When Sn$_2$Cs$_2$O$_3$ (space group Pm-3m, no. 221) is calculated with G₀W₀@r2SCAN (with r2SCAN's spin-orbit coupling added), the calculated least direct gap by G0W0 with spin-orbit coupling is 3.33 eV and the calculated excess of the least direct gap over the band gap by G0W0 with spin-orbit coupling is 0.00 eV.